KRa₂ReO₆ [P2₁/c]; r2SCAN; nearest-neighbour Re–O distance 1.88 Å; nearest-neighbour K–O distance 2.56 Å; nearest-neighbour Ra–O distance 2.77 Å
TaVMn2Ir2Al2 [P-4m2]; r2SCAN; nearest-neighbour Mn–Al distance 2.56 Å; nearest-neighbour V–Mn distance 2.56 Å; nearest-neighbour Ir–Al distance 2.57 Å; nearest-neighbour V–Ir distance 2.57 Å; nearest-neighbour Ta–Ir distance 2.61 Å
RhPt₉Ga₂ [P4/mmm]; r2SCAN; nearest-neighbour Pt–Ga distance 2.75 Å; first-neighbor distance r(Pt–Pt) 2.75 Å; nearest-neighbour Rh–Pt distance 2.77 Å
SrPtGa₆ [P4/mmm]; r2SCAN; first-neighbor distance r(Ga–Ga) 2.48 Å; nearest-neighbour Pt–Ga distance 2.58 Å; nearest-neighbour Sr–Ga distance 3.33 Å
NaInNpBr₆ [P3̄1c]; r2SCAN+U; nearest-neighbour Np–Br distance 2.78 Å; nearest-neighbour Na–Br distance 2.97 Å; nearest-neighbour In–Br distance 3.26 Å
Ca₂PtIn [P4/mmm]; r2SCAN; nearest-neighbour Ca–Pt distance 3.01 Å; nearest-neighbour Ca–In distance 3.36 Å
ScZr₃Zn₈ [R3m]; r2SCAN; first-neighbor distance r(Zn–Zn) 2.59 Å; nearest-neighbour Zr–Zn distance 3.03 Å; nearest-neighbour Sc–Zn distance 3.04 Å
Y₂Ga₃ [Cmcm]; r2SCAN; first-neighbor distance r(Ga–Ga) 2.40 Å; nearest-neighbour Y–Ga distance 3.01 Å
CaAl [Cmcm]; r2SCAN; first-neighbor distance r(Al–Al) 2.72 Å; nearest-neighbour Ca–Al distance 3.22 Å
AgMnBrCl₆ [C2]; r2SCAN+U+rVV10; nearest-neighbour Mn–Cl distance 2.29 Å; nearest-neighbour Br–Cl distance 2.39 Å; nearest-neighbour Ag–Cl distance 2.45 Å
Hf2Ni2Rh4B [I4/mmm]; r2SCAN; nearest-neighbour Ni–B distance 1.96 Å; nearest-neighbour Rh–B distance 2.05 Å; nearest-neighbour Hf–Rh distance 2.76 Å
Cs3MnS3 [Cmce]; r2SCAN+rVV10; nearest-neighbour Mn–S distance 2.25 Å; nearest-neighbour Cs–S distance 3.37 Å
Cs3Na2PuBr9 [P-3m1]; r2SCAN+rVV10; nearest-neighbour Na–Br distance 2.74 Å; nearest-neighbour Pu–Br distance 2.75 Å; nearest-neighbour Cs–Br distance 3.63 Å
vanadium monophosphide [I4₁md]; r2SCAN; nearest-neighbour V–P distance 2.38 Å
C₆H₆KLiO₇ [P1̄]; r2SCAN+rVV10; nearest-neighbour H–O distance 0.97 Å; nearest-neighbour H–C distance 1.09 Å; nearest-neighbour C–O distance 1.23 Å; nearest-neighbour Li–O distance 1.86 Å; nearest-neighbour K–O distance 2.68 Å
LiRu₂B₂ [P4/mbm]; r2SCAN; first-neighbor distance r(B–B) 1.93 Å; nearest-neighbour Ru–B distance 2.22 Å; nearest-neighbour Li–B distance 2.31 Å
cubic dicalcium silicide; r2SCAN; nearest-neighbour Ca–Si distance 3.10 Å
Sc₄RhAl₃ [P4/mmm]; r2SCAN; nearest-neighbour Sc–Rh distance 2.80 Å; nearest-neighbour Sc–Al distance 2.91 Å
Tl4CaMn3F12 [Im-3m]; r2SCAN+U; nearest-neighbour Mn–F distance 2.08 Å; nearest-neighbour Ca–F distance 2.21 Å; nearest-neighbour Tl–F distance 3.04 Å
La₂Rh [Cmcm]; r2SCAN; nearest-neighbour La–Rh distance 2.76 Å
MgCuGe [I4/mmm]; r2SCAN; nearest-neighbour Cu–Ge distance 2.50 Å; nearest-neighbour Mg–Ge distance 2.74 Å
C₂₆H₃₀N₄O₉ [C2]; r2SCAN+rVV10; nearest-neighbour H–O distance 0.97 Å; nearest-neighbour C–H distance 1.08 Å; nearest-neighbour C–O distance 1.23 Å; nearest-neighbour O–N distance 1.23 Å; nearest-neighbour C–N distance 1.35 Å; first-neighbor distance r(C–C) 1.38 Å
Nb₂NiB₂ [Cmmm]; r2SCAN; first-neighbor distance r(B–B) 1.80 Å; nearest-neighbour Ni–B distance 2.31 Å; nearest-neighbour Nb–B distance 2.39 Å
Ba₃Rh₂In₄ [C2/m]; r2SCAN; nearest-neighbour Rh–In distance 2.64 Å; nearest-neighbour Ba–Rh distance 3.09 Å; nearest-neighbour Ba–In distance 3.53 Å